| formula | space group | method | refractive index at long wavelengths | electronic permittivity | refractive index at 589 nm | birefringence at long wavelengths | birefringence at 589 nm | Abbe number |
|---|---|---|---|---|---|---|---|---|
| C28H29NO5 | P1 | r²SCAN+rVV10 shifted to the HSE06 gap | 1.71 | 2.92 | 1.74 | 0.140 | 0.158 | 28 |